First-principles data

## RbCdRuCl$_{6}$ in C2
r2SCAN+rVV10 shifted to the HSE06 gap results
calculated offset of the absorption onset above the band gap: 0.02 eV
direct absorption edge (α = 10 μm⁻¹): 3.95 eV
α$_{dir}$(589 nm): 1.4 per μm
η$_{max}$ of an ideal 0.5 μm thick solar cell (direct transitions only): 10.8 %

## Sr$_{2}$Ag$_{2}$ZrS$_{5}$ in C2/m
r2SCAN shifted to the HSE06 gap results
calculated offset of the absorption onset above the band gap: 0.82 eV
direct absorption edge (α = 10 μm⁻¹): 2.79 eV
α$_{dir}$(589 nm): 1.2 per μm
η$_{max}$ of an ideal 0.5 μm thick solar cell (direct transitions only): 15.9 %

## Ba$_{6}$As$_{3}$Br$_{2}$Cl in P-3m1
r2SCAN+rVV10 shifted to the HSE06 gap results
calculated offset of the absorption onset above the band gap: 0.01 eV
direct absorption edge (α = 10 μm⁻¹): 2.47 eV
α$_{dir}$(589 nm): 7.4 per μm
η$_{max}$ of an ideal 0.5 μm thick solar cell (direct transitions only): 27.1 %

## Rb$_{2}$Li$_{2}$PaSe$_{4}$ in C2/m
r2SCAN+rVV10 shifted to the HSE06 gap results
calculated offset of the absorption onset above the band gap: 0.40 eV
direct absorption edge (α = 10 μm⁻¹): 4.47 eV
α$_{dir}$(589 nm): 0.00 per μm
η$_{max}$ of an ideal 0.5 μm thick solar cell (direct transitions only): 5.6 %

## Rb₂BaUSe₄ in P2/m
r2SCAN+rVV10 shifted to the HSE06 gap results
calculated offset of the absorption onset above the band gap: 0.40 eV
direct absorption edge (α = 10 μm⁻¹): 3.38 eV
α$_{dir}$(589 nm): 0.00 per μm
η$_{max}$ of an ideal 0.5 μm thick solar cell (direct transitions only): 7.2 %

## Mg$_{14}$NiAlO$_{16}$ in Pmmm
r2SCAN+U shifted to the HSE06 gap results
calculated offset of the absorption onset above the band gap: 2.28 eV
direct absorption edge (α = 10 μm⁻¹): 6.50 eV
α$_{dir}$(589 nm): 0.00 per μm
η$_{max}$ of an ideal 0.5 μm thick solar cell (direct transitions only): 1.0 %

## Pb$_{3}$TcO$_{6}$ in Cmc2$_{1}$
r2SCAN+rVV10 shifted to the HSE06 gap results
calculated offset of the absorption onset above the band gap: 0.15 eV
direct absorption edge (α = 10 μm⁻¹): 2.56 eV
α$_{dir}$(589 nm): 2.2 per μm
η$_{max}$ of an ideal 0.5 μm thick solar cell (direct transitions only): 19.0 %

## AgRhF$_{6}$ in P-1
r2SCAN shifted to the HSE06 gap results
calculated offset of the absorption onset above the band gap: 0.04 eV
direct absorption edge (α = 10 μm⁻¹): 1.60 eV
α$_{dir}$(589 nm): 84 per μm
η$_{max}$ of an ideal 0.5 μm thick solar cell (direct transitions only): 29.7 %

## AgBrF$_{5}$ in P-1
r2SCAN+rVV10 shifted to the HSE06 gap results
calculated offset of the absorption onset above the band gap: 0.07 eV
direct absorption edge (α = 10 μm⁻¹): 2.54 eV
α$_{dir}$(589 nm): 0.00 per μm
η$_{max}$ of an ideal 0.5 μm thick solar cell (direct transitions only): 11.3 %

## Ag$_{4}$SF in P-1
r2SCAN shifted to the HSE06 gap results
calculated offset of the absorption onset above the band gap: 0.69 eV
direct absorption edge (α = 10 μm⁻¹): 1.49 eV
α$_{dir}$(589 nm): 25 per μm
η$_{max}$ of an ideal 0.5 μm thick solar cell (direct transitions only): 7.4 %

## NaCuZrSe$_{2}$S in C2/m
r2SCAN shifted to the HSE06 gap results
calculated offset of the absorption onset above the band gap: 0.02 eV
direct absorption edge (α = 10 μm⁻¹): 2.25 eV
α$_{dir}$(589 nm): 6.1 per μm
η$_{max}$ of an ideal 0.5 μm thick solar cell (direct transitions only): 29.5 %

## Ta2VS6 in Cm
r2SCAN+rVV10 shifted to the HSE06 gap results
calculated offset of the absorption onset above the band gap: 0.04 eV
direct absorption edge (α = 10 μm⁻¹): 1.14 eV
α$_{dir}$(589 nm): 13 per μm
η$_{max}$ of an ideal 0.5 μm thick solar cell (direct transitions only): 30.9 %

## Ca$_{4}$Te$_{3}$Se in Cmmm
r2SCAN+rVV10 shifted to the HSE06 gap results
calculated offset of the absorption onset above the band gap: 1.01 eV
direct absorption edge (α = 10 μm⁻¹): 3.48 eV
α$_{dir}$(589 nm): 0.00 per μm
η$_{max}$ of an ideal 0.5 μm thick solar cell (direct transitions only): 2.3 %

## PbGd$_{2}$I$_{2}$ in P-3m1
r2SCAN+rVV10 shifted to the HSE06 gap results
calculated offset of the absorption onset above the band gap: 0.50 eV
direct absorption edge (α = 10 μm⁻¹): 0.87 eV
α$_{dir}$(589 nm): 21 per μm
η$_{max}$ of an ideal 0.5 μm thick solar cell (direct transitions only): 3.5 %

## FrEuPS$_{4}$ in P2$_{1}$/m
r2SCAN+rVV10 shifted to the HSE06 gap results
calculated offset of the absorption onset above the band gap: 0.22 eV
direct absorption edge (α = 10 μm⁻¹): 5.44 eV
α$_{dir}$(589 nm): 0.00 per μm
η$_{max}$ of an ideal 0.5 μm thick solar cell (direct transitions only): 15.0 %

## Li$_{3}$Co$_{3}$FeO$_{8}$ in C2/m
r2SCAN+U shifted to the HSE06 gap results
calculated offset of the absorption onset above the band gap: 0.23 eV
direct absorption edge (α = 10 μm⁻¹): 3.24 eV
α$_{dir}$(589 nm): 0.00 per μm
η$_{max}$ of an ideal 0.5 μm thick solar cell (direct transitions only): 6.0 %

## Y2HgI6 in P-31m
r2SCAN+rVV10 shifted to the HSE06 gap results
calculated offset of the absorption onset above the band gap: 0.43 eV
direct absorption edge (α = 10 μm⁻¹): 3.07 eV
α$_{dir}$(589 nm): 0.00 per μm
η$_{max}$ of an ideal 0.5 μm thick solar cell (direct transitions only): 4.2 %

## Bi2SnS4 in R-3m
r2SCAN+rVV10 shifted to the HSE06 gap results
calculated offset of the absorption onset above the band gap: 0.34 eV
direct absorption edge (α = 10 μm⁻¹): 1.79 eV
α$_{dir}$(589 nm): 21 per μm
η$_{max}$ of an ideal 0.5 μm thick solar cell (direct transitions only): 24.4 %

## BaMg$_{2}$Bi$_{2}$ in P-3m1
r2SCAN+rVV10 shifted to the HSE06 gap results
calculated offset of the absorption onset above the band gap: 0.12 eV
direct absorption edge (α = 10 μm⁻¹): 1.93 eV
α$_{dir}$(589 nm): 23 per μm
η$_{max}$ of an ideal 0.5 μm thick solar cell (direct transitions only): 29.0 %

## PmAg2PuO6 in R-3
r2SCAN shifted to the HSE06 gap results
remark: 4f levels left out
calculated offset of the absorption onset above the band gap: 0.02 eV
direct absorption edge (α = 10 μm⁻¹): 2.48 eV
α$_{dir}$(589 nm): 0.00 per μm
η$_{max}$ of an ideal 0.5 μm thick solar cell (direct transitions only): 14.5 %

## Na2InPuF8 in Pmmm
r2SCAN shifted to the HSE06 gap results
calculated offset of the absorption onset above the band gap: 2.45 eV
direct absorption edge (α = 10 μm⁻¹): 5.56 eV
α$_{dir}$(589 nm): 0.00 per μm
η$_{max}$ of an ideal 0.5 μm thick solar cell (direct transitions only): 3.6 %

## EuSnI$_{4}$ in C2/m
r2SCAN+rVV10 shifted to the HSE06 gap results
calculated offset of the absorption onset above the band gap: 0.64 eV
direct absorption edge (α = 10 μm⁻¹): 4.89 eV
α$_{dir}$(589 nm): 0.00 per μm
η$_{max}$ of an ideal 0.5 μm thick solar cell (direct transitions only): 5.7 %

## HgBeS2 in I-42d
r2SCAN shifted to the HSE06 gap results
calculated offset of the absorption onset above the band gap: 0.13 eV
direct absorption edge (α = 10 μm⁻¹): 3.50 eV
α$_{dir}$(589 nm): 0.00 per μm
η$_{max}$ of an ideal 0.5 μm thick solar cell (direct transitions only): 10.4 %

## AgAu$_{3}$S$_{2}$ in R-3m
r2SCAN shifted to the HSE06 gap+SOC results
calculated offset of the absorption onset above the band gap: 0.04 eV
direct absorption edge (α = 10 μm⁻¹): 2.63 eV
α$_{dir}$(589 nm): 1.6 per μm
η$_{max}$ of an ideal 0.5 μm thick solar cell (direct transitions only): 20.9 %